{"compound": "HZO (HfZrO4)", "space_group": "Pc", "system": "aluminum–hydrogen defect pair (Al_Zr–H_i), net spin 1 μB at charge -1 and 0 μB at charge -2, in a metastable form at charge -1", "method": "HISS", "remark": "one charge is never the lowest (negative U); this method missed its lab check", "ε(-1/-2) − E_v [eV]": 3.06, "E_c − ε(-1/-2) [eV]": 3.43}
{"compound": "interstitial H in amorphous In-Si-Zn oxide (In:Si:Zn = 3:1:2)", "system": "145-atom sample no. 4", "method": "r²SCAN", "remark": "a learned potential made the glass; not checked against measurements; the RPA puts such levels lower in energy", "position of the (+1/-1) defect level below the bottom of the conduction band (energetically most favourable site for each charge, hydride centres only at -1) [eV]": -0.83, "E_c − E(+1/-1), lowest-energy site for each charge state [eV]": -0.69}
{"compound": "ceria (cerium(IV) oxide)", "space_group": "Fm-3m", "system": "substitutional calcium impurity at the cerium site (Ca_Ce)", "method": "r2SCAN with HSE06 band edges", "remark": "r2SCAN misplaces the host's 4f levels; the host's gap may be too narrow; the carriers probably lie mostly on the host's atoms", "ε(+1/-2) − E_v [eV]": 1.06, "E_c − ε(+1/-2) [eV]": 2.57}
{"compound": "zirconium diboride (ZrB2)", "space_group": "P6/mmm", "system": "migration of the beryllium interstitial", "method": "PBEsol on r2SCAN geometries", "remark": "not checked against measurements", "migration barrier within the (001) plane [eV]": 1.20, "E_m (3D) [eV]": 1.67, "energy cost of the true interstitial over the most stable form, where it replaces a host atom on its site [eV]": 0.00, "direct interstitial hopping barrier (no intermediate substitutional configuration) [eV]": 1.20}
{"compound": "gaseous AsCl(hmds)", "system": "name: (bis(trimethylsilyl)amido)chloroarsenic", "method": "ωB97M-V//ωB97X-D3(BJ)", "remark": "not checked against measurements", "adiabatic ionisation potential (AIP) [eV]": 6.72}
{"compound": "monoclinic hafnium dioxide", "space_group": "P21/c", "system": "sulfur–vacancy defect pair (S_O–v_O), in its lowest form at each charge", "method": "DD-r2SCAN", "remark": "not checked against measurements", "relaxation volume in charge state +2 with the Fermi level at the valence band maximum [Å3]": 8.3, "relaxation volume ΔV_rel of the +2 charge state, Fermi energy at the conduction band edge [Å3]": 10.8, "∂E^f/∂ε_biax, (001) plane, tensile ε > 0, q = +2, E_F = VBM [meV/%]": -163, "∂E_form/∂ε for [100] uniaxial loading with free lateral relaxation, tensile strain positive, charge +2, Fermi energy at the VBM [meV/%]": -58}
{"compound": "elementary step Ir(acac)2* + O* → Ir(acac)* + CH3C(O)2CHC(CH3)O* (acac = acetylacetonate) on Ir(100)", "system": "acac: acetylacetonate", "method": "r2SCAN+rVV10//rev-vdW-DF2", "remark": "this method puts whole depositions too far uphill", "energy change of the surface reaction, each species adsorbed on its own [eV]": -0.13}
{"compound": "zinc-blende SiGe", "space_group": "F-43m", "system": "Hg on Si's site, an ordered alloy, charge -1, spin 1/2, about Cs symmetry, nucleus: Ge with 3 Si at 2.36 to 2.39 Å and 1 Hg at 2.51 Å, 4.1 Å from the atom with the most spin, mean of 2 alike", "method": "PBEsol on HSE06 geometries", "remark": "sensitive to the k-mesh; the isotropic part lacks core polarization", "⁷³Ge Fermi contact hyperfine interaction [MHz]": -2.46, "anisotropic ⁷³Ge hyperfine coupling constant b (A∥ = a + 2b) [MHz]": -1.88}
{"compound": "NiSi(010) slab with one S atom substituted at the Ni site 0.1 Å below its Ni/Si-terminated surface", "system": "axes b < a < c, S relaxes off the site", "method": "rev-vdW-DF2", "remark": "this method missed its lab check on pure metals; metastable, as the impurity lies lower away from the site", "ΔE_subst with H2S(g) → S + H2(g) as the S source and ferromagnetic Ni(s) as the Ni sink [eV]": -0.50, "impurity segregation energy, E(this site) − E(same site type 5.0 Å deep) [eV]": -3.58}
{"compound": "diamond (carbon)", "system": "substitutional niobium impurity (Nb_C), charge -1, spin 1, about Td symmetry, nucleus: C with 4 C at 1.49 to 1.56 Å, 2.59 Å from the atom with the most spin, mean of 12 alike", "method": "HSE", "¹³C Fermi contact term a [MHz]": 27.5, "axial component b of the carbon-13 hyperfine tensor (A∥ = a + 2b) [MHz]": 1.20, "net spin within the atom's Voronoi cell [electrons]": 0.026, "site-projected net spin of s character (PAW sphere) [electrons]": 0.007, "p-orbital spin population in the atom's PAW sphere [electrons]": 0.009}
{"compound": "elementary step HCOOH* → CHOH* + O* on (CH3)3CN-covered Mo(321) with 3.0 preadsorbed (CH3)3CN per nm²", "system": "1.67 nm² cell", "method": "optB88-vdW//rev-vdW-DF2", "remark": "not checked against measurements; the layer rearranges into a lower form than its reference; the layer has a lower arrangement that the search missed; the search may have missed a lower arrangement of the layer", "energy change of the surface reaction, each species adsorbed on its own [eV]": -1.08}
{"compound": "the reaction Rh(CH2CHCH2)3* → Rh(CH2CHCH2)2* + CH2CHCH2* on Rh(100)", "method": "harmonic transition-state theory on r2SCAN+rVV10//rev-vdW-DF2", "remark": "the same calculation in rev-vdW-DF2 missed its lab check on barriers; a bond is so stretched that an adsorbate may be little more than its pieces; the path may not begin at the reactant's pose; it probably has a faster way to split; the saddle is mainly another motion than the bond's breaking", "base-10 logarithm of the forward reaction rate constant in s⁻¹ at 200 °C": 13.0, "base-10 logarithm of the forward reaction rate constant in s⁻¹ at 300 °C": 13.1, "base-10 logarithm of the forward reaction rate constant in s⁻¹ at 400 °C": 13.1}
{"compound": "vacuum-separated ZrO2 (010) slab containing 6 cation planes and constructed from the non-centrosymmetric orthorhombic structure (space group Pca2_1)", "system": "polar axis c, 2×1 cell, bare, doped with 2 Gd for Zr and 1 O vacancy per 54 Å² cell, dopants in the second cation layer", "method": "r2SCAN on r2SCAN+rVV10 geometries", "remark": "the same calculation in r2SCAN+rVV10 missed its lab check; the doped film is only metastable; the doped film is only metastable with the dopants in the middle; includes a rearrangement of a face with the dopants in the middle", "segregation energy relative to the film center (negative if favorable) [eV per Gd]": 0.217}
{"compound": "V_S–2F complex near the a-HfO2/monolayer WS2 interface", "system": "1.5 Å into the monolayer WS2 from interface 1", "method": "HSE06+D3(BJ)", "remark": "one site in one model; this method missed its lab check", "isotropic 183W hyperfine parameter at the most spin-polarized atom in charge state -1 [MHz]": 23.1}
{"compound": "Al3As4In", "space_group": "P-43m", "system": "substitutional beryllium impurity at the indium site (Be_In), an ordered alloy", "method": "DD-RSH-CAM", "remark": "this method missed its lab check", "highest stable charge state [e]": 0.00, "lower end of the stable charge-state range [e]": -1}
{"compound": "amorphous oxide with a metal composition of In:Ga:Zn = 3:1:2", "system": "O atom (neighbours Zn at 1.87 Å (which has 4 O), Ga at 1.97 Å (5 O), In at 2.13 Å (6 O), In at 2.34 Å (7 O)), defect-free, quenched sample 6, 1 eV broadening, energy scale calibrated to ZnO's measured peak", "method": "r2SCAN with half a core hole", "remark": "not checked against measurements; a learned potential made the glass", "O K-edge absorption cross section at the 1st of 3 peaks [Mb]": 1.29, "peak absorption cross section at the oxygen K edge (2nd peak out of 3) [Mb]": 0.56, "photoabsorption cross-section σ at the 3rd of 3 O K-edge peaks [Mb]": 0.59}